1. monoclinic ZrO2, pair made of Nb incorporated on the Zr sublattice and Ga incorporated on the Zr sublattice (NbZr–GaZr), charge -1, spin 1/2, about C1 symmetry, nucleus: Ga with 5 O at 1.93 to 2.09 Å, part of the defect, 3.15 Å from the atom with the most spin: PBEsol on HSE06 geometries (remark: the sign means little, as η is near 1) ⁶⁹Ga nuclear quadrupole coupling eQV_zz/h 14.8 MHz
2. wurtzite GaN (space group P63mc), Li on Ga's site next to a vacancy of N, charge 0, spin 1/2, about Cs symmetry, nucleus: Ga with 4 N at 1.93 to 1.98 Å, 3.09 Å from the atom with the most spin, mean of 2 alike: HSE06 (remark: this charge is never the stable one) ⁶⁹Ga nuclear quadrupole coupling eQV_zz/h 10.6 MHz, asymmetry parameter η 0.57, spin-up minus spin-down electron count in the atom's Voronoi cell 0.005 electrons, atomic s spin population ρ_s (PAW sphere) 0.002 electrons, p-orbital spin population in the atom's PAW sphere 0.003 electrons, d-orbital spin population in the atom's PAW sphere 0.001 electrons
3. hafnium zirconium oxide (HfZrO4) (space group Pc), pair made of Ga incorporated on the Hf sublattice and Ga incorporated on the Hf sublattice (GaHf–GaHf), polar orthorhombic phase, Hf and Zr in alternate (001) planes, charge -1, spin 1/2, about C1 symmetry, nucleus: Ga with 6 O at 1.90 to 2.16 Å, part of the defect, 1.9 Å from the atom with the most spin: r2SCAN on HSE06 geometries (remark: this charge is never the stable one) ⁶⁹Ga nuclear quadrupole coupling eQV_zz/h -19.3 MHz, spin-up minus spin-down electron count in the atom's Voronoi cell -0.010 electrons
4. β-Ga2O3 (space group C2/m), Bi on Ga's site, charge +1, spin 1/2, on the Ga site with 6 O at a mean 2.00 Å, about Cs symmetry, nucleus: Ga with 4 O at 1.81 to 1.85 Å, 3.44 Å from the atom with the most spin, mean of 2 alike: PBEsol on HSE06 geometries ⁶⁹Ga nuclear quadrupole coupling eQV_zz/h -25.3 MHz, spin-up minus spin-down electron count in the atom's Voronoi cell 0.005 electrons